Task: estimate the HSE06 on r2SCAN+rVV10 geometries result for polar orthorhombic (Pca21) ZrO2 with Mg on 3.12% of the cation sites and compensating vacancies on 1.56% of the O sites ((111) film at 0% biaxial strain, one quasi-random Zr31MgO63 cell) (remark: not checked against measurements).
Answer: calculated bandgap energy (counting any defect levels) 5.14 eV

Q: What does r2SCAN + Boltzmann transport give for θ-CuGa2 (remark: this method missed its lab check)?
A: The ρph along the a axis at 673 K is 15.1 uOhm cm, the c-axis phonon-limited resistivity at 673 K is 22.0 uOhm cm and the phonon-limited electrical resistivity at 673 K, averaged over directions is 16.8 uOhm cm.